Li2ZnSiS4 [I-4] by r²SCANh => formation energy from the elements -1.20 eV/atom
NiZr3S6 [R-3, #148], double counting: fixed, kelvin: 600 by PBEsol+DMFT at 600 K with a fixed double counting => magnetic-ion share of the DMFT DOS at the gap edge where that share is smaller (0 if gapless or if a wide band sets the gap) 0.0 %